Computed values

Ta2V3Mn(11-23) (R-3m), spin polarisation off by PBEsol -> work function 4.11 eV
FeNi2 (Immm) by r2SCAN -> energy of the cheapest swap of two unlike atoms 0.20 eV
BaSrZrNbO6 (F-43m) by PBEsol -> bulk modulus 175 GPa
Y5Si4 (Pnma), (101) surface by r2SCAN -> work function 3.31 eV